Calculated properties

Crystal  Functional  Remark  2S+1 (ground state)
gaseous RuCl2I2  ωB97M-V//ωB97X-D3(BJ)  a ground state's spin is unsure  1